Computed values

With r2SCAN, we obtain for an ordered substitutional alloy with Te occupying 1/16 of the Si sites in Si in Fd-3m, cubic (R3m Si15Te cell, zero net charge, (111)[11-2] shear deformation with all other strains free to relax) (remark: the structure may change to another form before the highest stress; the cell distorts with no load, and only one orientation of that was followed; a metastable form, as the cell has a lower one with no load) a bond length d of the most stretched Si–Si pair at a shear strain of 10.5% of 2.395 Å, a bond length d of the most stretched Si–Si pair at a shear strain of 14% of 2.405 Å, a bond length d of the most stretched Si–Si pair at a shear strain of 17.5% of 2.415 Å, a bond length d of the most stretched Si–Si pair at a shear strain of 21% of 2.425 Å, a bond length d of the most stretched Si–Si pair at a shear strain of 24.5% of 2.434 Å and a bond length d of the most stretched Si–Si pair at a shear strain of 28% of 2.440 Å.